According to r²SCAN, hexagonal Mn₄GaGeC₂ in P6̄m2 has an optical reflectivity R at 450 nm of 47 %, an optical reflectivity R at 550 nm of 53 %, an optical reflectivity R at 633 nm of 53 % and an optical reflectivity R at 650 nm of 52 %.

At the r²SCAN level, orthorhombic Ti₆MoIr₅ in Cmmm shows an optical reflectivity R at 450 nm of 57 %, an optical reflectivity R at 550 nm of 60 %, an optical reflectivity R at 633 nm of 57 % and an optical reflectivity R at 650 nm of 56 %.

At the r²SCAN+rVV10 level, tetragonal ThBiSb in P4/nmm shows an optical reflectivity R at 450 nm of 51 %, an optical reflectivity R at 550 nm of 51 %, an optical reflectivity R at 633 nm of 44 % and an optical reflectivity R at 650 nm of 43 %.

At the r²SCAN level, tetragonal Ba₂Sr₂Au in P4/mmm shows an optical reflectivity R at 450 nm of 50 %, an optical reflectivity R at 550 nm of 56 %, an optical reflectivity R at 633 nm of 63 % and an optical reflectivity R at 650 nm of 60 %.